Computed values

zirconium oxide (ZrO2) (P4_2/nmc) (-0.8% (001) biaxial strain) was studied in DFT-PBEsol, where its a-axis lattice constant equals 3.558 Å, its c equals 5.195 Å, its crystallographic density Dx equals 6.222 g/cc, its nearest-neighbor distance averaged over all atoms equals 2.069 Å, its minimum distance from O to its nearest neighbors equals 2.069 Å and its distance from O to its farthest first-shell neighbor equals 2.069 Å. In the lab, unstrained ZrO2 (tetragonal, P42/nmc) shows a = 5.11 Å (face-centred fluorite-type cell) and a density of 6.1 g/cm³.

Na2CoO2F (P-3m1) was studied in PBE+U, where its a-axis lattice constant equals 2.979 Å and its c equals 16.16 Å.